| formula | space group | case | functional | result |
|---|---|---|---|---|
| zinc-blende GaAs | F-43m | As on Ga's site next to Zn on Ga's site, charge +1 | r2SCAN | Bader charge of As (one atom 4.3 Å from the defect's centre) -0.43 e; Bader charge of Ga (mean over 5 atoms 5.3 Å from the defect's centre) 0.66 e; Bader charge of Ga (one atom 6.0 Å from the defect's centre) 0.67 e |
| CuAu-I ordered InGaAs2 | P-4m2 | Te on As's site next to Zn on Ga's site, In and Ga in alternate (001) planes (the real alloy is mostly random), charge 0 | r2SCAN | Bader charge of As (mean over 2 atoms 3.0 Å from the defect's centre) -0.71 e; Bader charge of As (one atom 3.2 Å from the defect's centre) -0.70 e; Bader charge of Ga (one atom 3.5 Å from the defect's centre) 0.67 e; Bader charge of In (mean over 2 atoms 3.5 Å from the defect's centre) 0.70 e; Bader charge of Ga (mean over 2 atoms 4.3 Å from the defect's centre) 0.68 e; Bader charge of As (mean over 2 atoms 4.3 Å from the defect's centre) -0.69 e |